* HfTaNb2C4 (space group P4/mmm, No. 123), tantalum-site zirconium (ZrTa), substituted fraction x = 1/4: DFT-PBEsol a-axis length 4.499 Å, unit-cell parameter c 4.489 Å, doped-site bond distance d_avg, averaged over the 6 nearest neighbours 2.290 Å, lattice volume change on a per-atom basis 0.930 %
* Mg4ZnO5 (space group R-3m, No. 166), oxygen-site chlorine (ClO) (site 3 of 3), substituted fraction x = 1/20: DFT-PBE calculated largest energy gap near the Fermi level 2.579 eV, calculated E_gap (HOMO-LUMO) 0.000 eV
* Bi4Sb2Te9 (space group C2/m, No. 12), two-dimensional crystal, 2-layer: DFT-HSE06 VBM depth below vacuum 5.23 eV
* TiNb7N8 (space group Pmm2, No. 25): PET-OMat-S (machine-learned potential) bulk modulus 311 GPa